Calculated properties

| Crystal | System | Method | Remark | Result |
|---|---|---|---|---|
| amorphous In-Ga-Zn-O (In:Ga:Zn = 1:4:1) | Ga atom (neighbours O at 1.88, 1.95, 1.96 and 2.21 Å; H at 1.53 Å; nearest metal Ga at 3.05 Å; 1.53 Å from the defect) at an O vacancy holding two H (charge 0; as two H on metals; the missing O was bonded to 1 In and 2 Ga; nearest metals Ga at 2.1 Å, Ga at 2.4 Å, In at 2.5 Å, Ga at 2.9 Å and Ga at 3.3 Å) | r2SCAN ΔSCF | not checked against measurements; a learned potential made the glass | Ga 2p BE shift vs. mean Ga BE of the defect-free film -0.53 eV |
| Co(0001) (clean surface) | tetrakis(dimethylamido)hafnium adsorbed on a full inhibitor layer of butanethiol (bound by BuSH → C4H9S* + ½ H2; 6.1 per nm²), less one molecule per cell,, lateral cell area: 1.47 nm² | r2SCAN+rVV10 | not checked against measurements | energy of molecular adsorption, with negative values meaning bound -0.62 eV |